Calculated properties

Q: What does r2SCAN give for Si on Y's site next to Si on Y's site in cubic Y2O3 (Ia-3) (charge +2, on the Y site with 6 O at 2.25 to 2.33 Å) (remark: such values missed their lab check, which had only other elements)?
A: The Y 3d XPS binding energy shift from the pristine host (initial-state approximation, one atom 3.0 Å away from the defect center) is 0.65 eV, the yttrium 3d initial-state core-level shift (CLS) in binding energy with respect to the pristine crystal, for the one atom with the lower value among 2 inequivalent types 3.1 Å from the center of the defect is 0.91 eV, the initial-state Y 3d core-level binding energy shift relative to the pristine crystal for an atom 3.1 Å from the defect center (higher value of 2 inequivalent site types at that distance) is 1.00 eV, the Y 3d XPS binding energy shift from the pristine host (initial-state approximation, one atom 3.2 Å away from the defect center) is 1.09 eV, the Y 3d XPS binding energy shift from the pristine host (initial-state approximation, one atom 4.7 Å away from the defect center) is 0.31 eV and the Y 3d XPS binding energy shift from the pristine host (initial-state approximation, one atom 5.5 Å away from the defect center) is 0.15 eV.